First-principles data

A substitutional Bi impurity at the Sn site in a sheet of SnSb<sub>2</sub>Te<sub>4</sub> (at an equibiaxial in-plane strain of +1%, 1 of every 4 replaced) was studied in DFT-HSE06 (remark: doubtful), where its net spin magnetization integrated over the cell equals 0.000 μ_B and its maximum local spin moment equals 0.000 μ_B.
Within PBEsol0, Br substituting for Se (site 2 of 2) in Al4TeSe2S (P3m1) (1 in 8) (remark: doubtful) is found to have a net spin magnetization integrated over the cell of 0.500 μ_B and a maximum local spin moment of 0.023 μ_B.
A neutral Sb vacancy (next to 4 Ga) in Ga<sub>2</sub>AlSb<sub>3</sub> (I-4m2) (-1% biaxial strain in the (001) plane, 30-atom supercell) was studied in DFT-r2SCAN (remark: doubtful), where its net spin magnetization integrated over the cell equals 0.250 μ_B and its maximum local spin moment equals 0.018 μ_B.
Within DFT-r2SCAN, Si substituting for B (site 2 of 3) in GaAl2B3N6 (P3m1) (1 in 12) is found to have a net spin magnetization integrated over the cell of 1 μ_B and a maximum local spin moment of 0.130 μ_B.
Within PBE+D4, N substituting for C in a sheet of C (1 in 32) (remark: doubtful: the moment doesn't fit the electron count, so bands are partly filled on this k-mesh) is found to have a net spin magnetization integrated over the cell of 0.555 μ_B and a maximum local spin moment of 0.068 μ_B.
A neutral Mg-on-Ge antisite defect in Mg<sub>2</sub>GeSiO<sub>6</sub> (R3) (40-site supercell) was studied in DFT-PBEsol, where its net spin magnetization integrated over the cell equals 1.999 μ_B and its maximum local spin moment equals 0.159 μ_B.
Within DFT-PBE, a neutral H vacancy (1-fold site) in BaTiTe<sub>2</sub>H<sub>2</sub> (Pmm2) (biaxially strained by +0.75% in the (100) plane (ordered-cell indices), supercell of 24 atoms) is found to have a net spin magnetization integrated over the cell of 1.001 μ_B and a maximum local spin moment of 0.637 μ_B.
A neutral Cd vacancy in defect chalcopyrite cadmium thiogallate (I-4) (35-site supercell) was studied in DFT-PBE, where its net spin magnetization integrated over the cell equals 2 μ_B and its maximum local spin moment equals 0.199 μ_B.
A neutral Cl vacancy in LiCl (Immm) (under +1.5% of biaxial strain in the (110) plane, 54-atom cell) was studied in WC, where its net spin magnetization integrated over the cell equals 1 μ_B and its maximum local spin moment equals 0.139 μ_B.
Within DFT-HSE06, a neutral Sb vacancy in indium antimonide (32-site supercell) is found to have a net spin magnetization integrated over the cell of 1 μ_B and a maximum local spin moment of 0.034 μ_B.
A substitutional P impurity at the S site (site 3 of 3) in SnSSe (P3m1) (sublattice concentration 1/12) was studied in PBE+D3(BJ), where its net spin magnetization integrated over the cell equals 1 μ_B and its maximum local spin moment equals 0.163 μ_B.
Within DFT (LDA), Sb substituting for S in S (P3221) (1 in 27) is found to have a net spin magnetization integrated over the cell of 1 μ_B and a maximum local spin moment of 0.280 μ_B.
Within DFT-PBE, a neutral Mg vacancy (site 3 of 3) in Mg<sub>3</sub>ZnF<sub>8</sub> (Pmmm) (36-site supercell) (remark: doubtful) is found to have a net spin magnetization integrated over the cell of 2 μ_B.
A substitutional C impurity at the N site (next to 1 Ge and 2 Si) in GeSi<sub>5</sub>N<sub>8</sub> (I-4) (sublattice concentration 1/16) was studied in revPBE, where its net spin magnetization integrated over the cell equals 1 μ_B and its maximum local spin moment equals 0.521 μ_B.
A substitutional Pb impurity at the Li site (site 1 of 2) in Li<sub>2</sub>TaNbO<sub>6</sub> (R3) (sublattice concentration 1/8) was studied in DFT-PBEsol, where its net spin magnetization integrated over the cell equals 1 μ_B and its maximum local spin moment equals 0.204 μ_B.
Within PW91, a substitutional F impurity at the O site (next to 1 Sn) in Pb<sub>2</sub>TiSnO<sub>6</sub> (I4mm) (dopant: F, 16.7%) is found to have a net spin magnetization integrated over the cell of 1 μ_B and a maximum local spin moment of 0.228 μ_B.
Within PBE+D3(BJ), a substitutional Bi impurity at the Se site (next to 3 Mo) in WMo<sub>3</sub>S<sub>5</sub>Se<sub>3</sub> (Pm) (sublattice concentration 1/6) (remark: doubtful: the moment doesn't fit the electron count, so bands are partly filled on this k-mesh) is found to have a net spin magnetization integrated over the cell of 0.874 μ_B and a maximum local spin moment of 0.099 μ_B.
In substituting for Cd in CdMnTi2O6 (Pc) (1 in 4) was studied in DFT-r2SCAN (remark: not the ground state; doubtful: the moment doesn't fit the electron count, so bands are partly filled on this k-mesh), where its net spin magnetization integrated over the cell equals 20.26 μ_B and its maximum local spin moment equals 4.116 μ_B.
A substitutional P impurity at the O site (site 1 of 4) in Mg<sub>5</sub>ZnO<sub>6</sub> (P2/m) (sublattice concentration 1/12) was studied in PBE+D3(BJ) (remark: doubtful: the moment doesn't fit the electron count, so bands are partly filled on this k-mesh), where its net spin magnetization integrated over the cell equals 0.737 μ_B and its maximum local spin moment equals 0.365 μ_B.
A substitutional Fe impurity at the Ga site (site 1 of 3) in Ga<sub>3</sub>AlN<sub>4</sub> (Cm) (sublattice concentration 1/12) was studied in DFT-r2SCAN, where its net spin magnetization integrated over the cell equals 5 μ_B and its maximum local spin moment equals 3.603 μ_B.
Within BLYP, a neutral Al vacancy in Mg<sub>2</sub>GaAl<sub>3</sub>O<sub>8</sub> (R-3m) (28-site supercell) is found to have a net spin magnetization integrated over the cell of 3 μ_B and a maximum local spin moment of 0.539 μ_B.
Within DFT-PBEsol, a substitutional In impurity at the Sn site in lead tin fluoride (C222<sub>1</sub>) (sublattice concentration 1/4) (remark: doubtful) is found to have a net spin magnetization integrated over the cell of 1 μ_B.
Within DFT-PBEsol, a neutral Li interstitial in Mg4ZnO5 (R-3m) (40-atom cell) (remark: doubtful) is found to have a net spin magnetization integrated over the cell of 0.123 μ_B and a maximum local spin moment of 0.012 μ_B.
A substitutional vanadium impurity at the Sn site in SnZrS<sub>2</sub>Se<sub>2</sub> (P3m1) (sublattice concentration 1/4) was studied in r2SCAN+D3(BJ), where its net spin magnetization integrated over the cell equals 1 μ_B and its maximum local spin moment equals 1.085 μ_B.
Within DFT (LDA), a substitutional As impurity at the S site (4-fold site) in CdBiS<sub>2</sub>Br (C2/m) (sublattice concentration 1/12) (remark: doubtful) is found to have a net spin magnetization integrated over the cell of 0.108 μ_B and a maximum local spin moment of 0.052 μ_B.
Within DFT-PBEsol, In substituting for Mg in rutile MgF2 (P42/mnm) (1 in 8) (remark: doubtful: the moment doesn't fit the electron count, so bands are partly filled on this k-mesh) is found to have a net spin magnetization integrated over the cell of 0.624 μ_B and a maximum local spin moment of 0.279 μ_B.
Within DFT-r2SCAN, a substitutional Si impurity at the Ga site in Sc<sub>2</sub>GaAlO<sub>6</sub> (R3) (sublattice concentration 1/4) is found to have a net spin magnetization integrated over the cell of 0.999 μ_B and a maximum local spin moment of 0.079 μ_B.
Within DFT (LDA), the neutral vacancy in selenium (P3<sub>1</sub>21) (27-site supercell) is found to have a net spin magnetization integrated over the cell of 0.000 μ_B and a maximum local spin moment of 0.000 μ_B.
A neutral Fe-on-S antisite defect in orthorhombic iron disulfide (+2% biaxial strain in the (001) plane, 24-atom supercell) was studied in DFT-PBE, where its net spin magnetization integrated over the cell equals 2.001 μ_B and its maximum local spin moment equals 2.152 μ_B.
Within r2SCAN+rVV10, a substitutional Al impurity at the Ni site in rock-salt nickel oxide (dopant: Al, 25%) (remark: not the ground state; doubtful) is found to have a net spin magnetization integrated over the cell of 5.056 μ_B and a maximum local spin moment of 1.453 μ_B.
Within PBE0, a neutral Se-on-Pb antisite defect in rock-salt lead selenide (32-site supercell) (remark: doubtful) is found to have a net spin magnetization integrated over the cell of 2 μ_B.
Within DFT-HSE06, a substitutional Pb impurity at the In site (site 4 of 4) in In<sub>4</sub>Se<sub>3</sub>S (P3m1) (+1% equibiaxial strain parallel to (0001), Pb doping level 25%) (remark: doubtful) is found to have a net spin magnetization integrated over the cell of 0.007 μ_B and a maximum local spin moment of 0.001 μ_B.